Computed values

Task: estimate the mBJ result for monoclinic ZnCd2BeSe4 [Pm] (biaxial ε∥ = +1.5%, (100) plane).
Answer: calculated VBM–CBM gap 2.23 eV

Q: What does r²SCAN give for orthorhombic MoTi [Cmmm]?
A: The density of states N(E) averaged over approximately EF ± 0.2 eV is 1.131 states/eV per atom and the average electron speed at the Fermi level is 4.550 10⁵ m/s.